First-principles data

Task: estimate the LDA result for tetragonal Zr2Rh [I4/mmm].
Answer: electronic DOS in a window of about ±0.4 eV centered on the Fermi energy 0.850 states/eV per atom